At the DFT-PBEsol level, a (10-11)-oriented trigonal Co4 Pd1 surface (P-3m1) (thickness t = 8.8 Å) shows a surface formation energy of 2.4 J/m2.
At the EAM (force field) level, a (110)-oriented tetragonal Al4 Cu1 surface (I4/mmm) (thickness t = 6.0 Å) shows a surface formation energy of 1.1 J/m2.
At the DFT-r2SCAN level, the (10-10) surface of Sc3Au2CuZn3 (P-62m) (12.2 Å film) shows a surface formation energy of 1.6 J/m2.
At the EAM (force field) level, a (11-20)-oriented trigonal Cu1 Ni3 Ti2 surface (P-3m1) (thickness t = 4.1 Å) shows a surface formation energy of 1.6 J/m2.
At the MACE-MPA-0 (machine-learned potential) level, the (001) surface of TaNb11 (Immm) (9.8 Å film) shows a surface formation energy of 2.2 J/m2.
According to SG4, a (100)-oriented orthorhombic Ni2 Si1 Sr1 surface (Pmmn) (thickness t = 6.0 Å) (remark: doubtful: it includes the strain energy of another functional's geometry) has a surface formation energy of 1.5 J/m2.
At the DFT-r2SCAN level, the (110) surface of MgCuP (F-43m) (10.2 Å film) shows a surface formation energy of 0.8 J/m2.
At the PET-OMat-S (machine-learned potential) level, the (11-20) surface of MgPb2S2Se (P3m1) (6.1 Å film) shows a surface formation energy of 0.5 J/m2.
According to r2SCAN+SOC, the (110) surface of YZrZn2 (P4/mmm) (9.6 Å film) has a surface formation energy of 1.3 J/m2.
According to BEEF-vdW, a (11-20)-oriented rhombohedral Bi1 Cs1 Li1 Tl1 surface (R3m) (thickness t = 9.8 Å) (remark: doubtful: it includes the strain energy of another functional's geometry) has a surface formation energy of 0.3 J/m2.
At the rev-vdW-DF2 level, a (100)-oriented monoclinic Cu2 Hf1 S3 surface (P2_1/m) (thickness t = 6.0 Å) (remark: doubtful: it includes the strain energy of another functional's geometry) shows a surface formation energy of 0.4 J/m2.
At the DFT-HSE06 level, a (100)-oriented tetragonal Fe1 Ir1 La1 Si2 surface (I-4m2) (thickness t = 6.1 Å) (remark: doubtful: it includes the strain energy of another functional's geometry) shows a surface formation energy of 1.3 J/m2.
According to DFT (LDA), the (010) surface of InAl3P2As2 (Cm) (4.0 Å film) (remark: doubtful: it includes the strain energy of another functional's geometry) has a surface formation energy of 0.8 J/m2.
At the PET-MAD-S 1.6 (machine-learned potential) level, a (10-10)-oriented hexagonal Al3 Ca3 Pt1 Sn2 surface (P-62m) (thickness t = 12.5 Å) shows a surface formation energy of 0.9 J/m2.
According to BLYP, the (100) surface of Ni2AuZn (I-4m2) (5.6 Å film) (remark: doubtful: it includes the strain energy of another functional's geometry) has a surface formation energy of 1.2 J/m2.
At the DFT-r2SCAN level, the (100) surface of Cd3Hg2SeTe4 (Imm2) (4.6 Å film) shows a surface formation energy of 0.2 J/m2.
At the EAM (force field) level, the (110) surface of CoAgAl2 (Fm-3m) (6.4 Å film) shows a surface formation energy of 1.0 J/m2.
At the HSEsol+SOC level, the (110) surface of HfZrMoIr (F-43m) (11.5 Å film) (remark: doubtful: it includes the strain energy of another functional's geometry) shows a surface formation energy of 2.7 J/m2.
According to DFT-PBEsol, the (11-20) surface of KPtO6I (P312) (7.8 Å film) has a surface formation energy of 1.0 J/m2.
At the SCAN+rVV10 level, a (100)-oriented tetragonal Al1 As2 In2 P1 surface (I-4m2) (thickness t = 8.3 Å) (remark: doubtful: it includes the strain energy of another functional's geometry) shows a surface formation energy of 0.8 J/m2.
According to DFT-PBEsol, a (11-20)-oriented hexagonal C2 Ga1 Sn1 Zr4 surface (P-6m2) (thickness t = 5.0 Å) has a surface formation energy of 2.2 J/m2.
According to SOGGA, a (10-10)-oriented trigonal Co5 Fe6 Ni1 surface (P-3m1) (thickness t = 10.3 Å) (remark: doubtful: it includes the strain energy of another functional's geometry) has a surface formation energy of 3.0 J/m2.
According to DFT-HSE06, the (001) surface of ZrIrGa2 (Cmcm) (12.8 Å film) (remark: doubtful: it includes the strain energy of another functional's geometry) has a surface formation energy of 1.8 J/m2.
At the EAM (force field) level, a (0001)-oriented hexagonal Al1 Mg2 Pt1 surface (P6_3/mmc) (thickness t = 12.9 Å) shows a surface formation energy of 0.5 J/m2.